First-principles data

When the exit-channel complex of the gas-phase YCl3 + AlI3 → YCl2I + AlClI2 ligand exchange (S = 0) is calculated with PBE0-D3(BJ)//ωB97X-D3(BJ) (remark: not checked against measurements), the enthalpy at 298 K relative to the separated reactants is -164.0 kJ/mol. We ran r²SCAN-D4//ωB97X-D3(BJ) on the post-reactive complex in the gas-phase reaction of WOF4 with HBr to give WOBrF3 and HF (S = 0) (remark: not checked against measurements) and found that its enthalpy at 298 K relative to the separated reactants is -5.6 kJ/mol. When the initial complex formed between TiF4 and CH3SH in the gas phase before protolytic cleavage to Ti(CH3S)F3 and HF (S = 0) is calculated with r²SCAN-D4//ωB97X-D3(BJ) (remark: not checked against measurements), the enthalpy at 298 K relative to the separated reactants is -39.5 kJ/mol. We ran r²SCAN-D4//ωB97X-D3(BJ) on the product complex in the Sn(SiCl3)Cl + HCl silylation channel of the gas-phase SnCl2 + SiHCl3 reaction (S = 0) (remark: not checked against measurements) and found that its enthalpy at 298 K relative to the separated reactants is 85.6 kJ/mol. We ran PW6B95-D3(BJ)//ωB97X-D3(BJ) on the entrance-channel complex of the gas-phase ZrH3Cl + AlH3 → ZrH4 + AlH2Cl exchange reaction (S = 0) (remark: not checked against measurements) and found that its enthalpy at 298 K relative to the separated reactants is -201.1 kJ/mol. We ran PW6B95-D3(BJ)//ωB97X-D3(BJ) on the entrance-channel complex of the gas-phase SiH2ClCH3 + Al(CH3)3 → SiH2(CH3)2 + Al(CH3)2Cl exchange reaction (S = 0) (remark: not checked against measurements) and found that its enthalpy at 298 K relative to the separated reactants is -31.3 kJ/mol. We ran r²SCAN-D4//ωB97X-D3(BJ) on the product complex of the gas-phase protolysis Al(CH3CH(CH3)O)(CH3)2 + HBr → Al(CH3)2Br + CH3CH(CH3)OH (S = 0) (remark: not checked against measurements) and found that its enthalpy at 298 K relative to the separated reactants is -131.6 kJ/mol. When the reactant complex of the gas-phase reaction Mo(MeCp)(CO)(NO) + Si(CH3)(OSiH3)3 → Mo(Si(OSiH3)3)(MeCp)(CH3)(CO)(NO) (singlet; second reactant: a molecular model of a methyl; surface modeled: a low-k organosilicate) is calculated with ωB97M-V//ωB97X-D3(BJ) (remark: not checked against measurements), the enthalpy at 298 K relative to the separated reactants is -171.0 kJ/mol. We ran ωB97M-V//ωB97X-D3(BJ) on the exit-channel complex of the gas-phase NiCl2 + SiH2I2 → NiClI + SiH2ClI ligand exchange (total spin 1) (remark: not checked against measurements) and found that its enthalpy at 298 K relative to the separated reactants is -77.0 kJ/mol. When the initial complex formed between Ta(OH)3Br2 and H2O in the gas phase before protolytic cleavage to Ta(OH)4Br and HBr (S = 0) is calculated with r²SCAN-D4//ωB97X-D3(BJ) (remark: not checked against measurements), the enthalpy at 298 K relative to the separated reactants is -61.2 kJ/mol. We ran ωB97M-V//ωB97X-D3(BJ) on the product complex of the gas-phase protonolysis V(N(CH3)2)4 + HCOOH → V(N(CH3)2)3(HCOO) + HN(CH3)2 (doublet spin state) (remark: not checked against measurements) and found that its enthalpy at 298 K relative to the separated reactants is -103.1 kJ/mol. When the reactant complex of the gas-phase protolysis Hf(CH3O)3(OH) + H2O → Hf(CH3O)2(OH)2 + CH3OH (singlet) is calculated with PBE0-D3(BJ)//ωB97X-D3(BJ) (remark: not checked against measurements), the enthalpy at 298 K relative to the separated reactants is -46.0 kJ/mol. When an intermediate of the gas-phase ligand exchange Ir(Me-amd)(CO)2 + Si2H6 → IrH(CO)2 + CH3NC(CH3)N(CH3)SiH2SiH3 (singlet, whose only reacting bonds are the old Ir-N and the new Ir-H; Me-amd: N,N'-dimethylacetamidinate) is calculated with PBE0-D3(BJ)//ωB97X-D3(BJ) (remark: not checked against measurements), the enthalpy at 298 K relative to the separated reactants is -69.0 kJ/mol. When the exit-channel complex of the gas-phase AlF3 + SiCl(CH3)3 → AlClF2 + SiF(CH3)3 ligand exchange (S = 0) is calculated with PBE0-D3(BJ)//ωB97X-D3(BJ) (remark: not checked against measurements), the enthalpy at 298 K relative to the separated reactants is -117.1 kJ/mol. When the product complex of the gas-phase ligand exchange Co(Me-amd)2 + AlCl3 → Co(Me-amd)Cl + Al(Me-amd)Cl2 (quartet; Me-amd: N,N'-dimethylacetamidinate) is calculated with PW6B95-D3(BJ)//ωB97X-D3(BJ) (remark: not checked against measurements), the enthalpy at 298 K relative to the separated reactants is -274.9 kJ/mol. We ran r²SCAN-D4//ωB97X-D3(BJ) on the product complex of the gas-phase ligand exchange InCl3 + GeH4 → InHCl2 + GeH3Cl (singlet) (remark: not checked against measurements) and found that its enthalpy at 298 K relative to the separated reactants is -23.0 kJ/mol. When the exit-channel complex of the gas-phase WH3Cl2 + SiH4 → WH4Cl + SiH3Cl ligand exchange (doublet spin state) is calculated with PBE0-D3(BJ)//ωB97X-D3(BJ) (remark: not checked against measurements; strong spin-orbit coupling is left out), the enthalpy at 298 K relative to the separated reactants is -36.1 kJ/mol. When the gas-phase InF3 + GeH3 abstraction product complex before separation into InF2 and GeH3F (doublet spin state) is calculated with PBE0-D3(BJ)//ωB97X-D3(BJ) (remark: not checked against measurements), the enthalpy at 298 K relative to the separated reactants is -162.9 kJ/mol. When the reactant complex of the gas-phase protolysis ScCp2Cl + N2H4 → Sc(NH2NH)Cp2 + HCl (S = 0) is calculated with PBE0-D3(BJ)//ωB97X-D3(BJ) (remark: not checked against measurements), the enthalpy at 298 K relative to the separated reactants is -102.1 kJ/mol. We ran r²SCAN-D4//ωB97X-D3(BJ) on the initial complex formed between TaCl4F and HF in the gas phase before protolytic cleavage to TaCl3F2 and HCl (S = 0) (remark: not checked against measurements) and found that its enthalpy at 298 K relative to the separated reactants is -32.2 kJ/mol. When the reactant complex of the gas-phase protolysis Ga(CH3)2F + HF → Ga(CH3)F2 + CH4 (singlet) is calculated with PBE0-D3(BJ)//ωB97X-D3(BJ) (remark: not checked against measurements), the enthalpy at 298 K relative to the separated reactants is -47.5 kJ/mol. We ran PW6B95-D3(BJ)//ωB97X-D3(BJ) on the reactant-side minimum of the gas-phase protolysis Pt(acetylacetonate)2 + (CH3)3CNH2 → Pt((CH3)3CNH)(acetylacetonate) + acetylacetone (singlet; Hacac: acetylacetone (enol), acac: acetylacetonate) (remark: not checked against measurements; a run didn't converge) and found that its enthalpy at 298 K relative to the separated reactants is -27.8 kJ/mol. When the reactant complex of the gas-phase protolysis NbH3Cp2 + HCOOH → NbH2(HCOO)Cp2 + H2 (S = 0) is calculated with r²SCAN-D4//ωB97X-D3(BJ) (remark: not checked against measurements), the enthalpy at 298 K relative to the separated reactants is -38.7 kJ/mol. When the reactant complex of the gas-phase oxidative addition W(CO)5 + PH3 → WH(PH2)(CO)5 (singlet) is calculated with r²SCAN-D4//ωB97X-D3(BJ) (remark: not checked against measurements), the enthalpy at 298 K relative to the separated reactants is -154.0 kJ/mol.